Computed values

| Formula | Space group | System | Method | Remark | Mean phonon-defect scattering rate at 2 THz (force-constant perturbation only) [ns⁻¹] | Mean phonon-defect scattering rate at 3 THz (force-constant perturbation only) [ns⁻¹] | Mean phonon-defect scattering rate at 4 THz (force-constant perturbation only) [ns⁻¹] | Mean phonon-defect scattering rate at 6 THz (force-constant perturbation only) [ns⁻¹] | Mean phonon-defect scattering rate at 8 THz (force-constant perturbation only) [ns⁻¹] | Mean phonon-defect scattering rate at 12 THz (force-constant perturbation only) [ns⁻¹] |
|---|---|---|---|---|---|---|---|---|---|---|
| 3C-SiC | F-43m, cubic | Co<sub>C</sub> center, 1×10²⁰ cm⁻³ defects in the +1 charge state, Co displaced on relaxation into an interstitial–vacancy-like pair, without phonon–carrier scattering | PBEsol (partly with r²SCAN force constants) + T-matrix and Boltzmann transport | the same calculation in r2SCAN missed its lab check on dopants that give free carriers; the defect's scattering is probably a little low; from a small supercell, whose images affect the defect strongly; rough, as a distortion around the defect is nearly unstable | 9.5 | 440 | 40 | 57 | 140 | 140 |